According to AM05, a Zn-on-Ga substitution (ZnGa) (site 1 of 3) in Ga<sub>3</sub>AlO<sub>6</sub> in #146 (1 of 12 replaced) (remark: doubtful: it includes the strain energy of another functional's geometry) has a substitution energy of 2.72 eV.

At the PBE+D3(BJ) level, an In-on-Sn substitution (InSn) in SnPtS<sub>2</sub>Se<sub>2</sub> in #6 (1 of 4 replaced) shows a substitution energy of 0.34 eV.